Calculated properties

Si [No. 227], fully relaxed (001)[100] shear deformation | r2SCAN (remark: past the first instability in r2SCAN) | separation of the neighboring silicon atoms pulled apart most when sheared to 24.5% strain: 2.433 Å | separation of the neighboring silicon atoms pulled apart most when sheared to 25.6% strain: 2.433 Å | separation of the neighboring silicon atoms pulled apart most when sheared to 28% strain: 2.432 Å | separation of the neighboring silicon atoms pulled apart most when sheared to 31.5% strain: 2.422 Å
CoSi2 [No. 225], C1 (fluorite) structure, pulled along [111] with a hydrostatic tensile preload held at 2 GPa, other stresses relaxed, stress and strain net of the preload | r2SCAN (remark: the structure may change to another form before the highest stress; past the first instability in r2SCAN) | bond length d of the most stretched Si–Si pair at a tensile strain of 25%: 3.148 Å | bond length d of the most stretched Si–Si pair at a tensile strain of 27.5%: 3.186 Å | bond length d of the most stretched Si–Si pair at a tensile strain of 30%: 3.226 Å | bond length d of the most stretched Si–Si pair at a tensile strain of 32.5%: 3.270 Å | bond length d of the most stretched Si–Si pair at a tensile strain of 35%: 3.313 Å | bond length d of the most stretched Si–Si pair at a tensile strain of 37.5%: 3.348 Å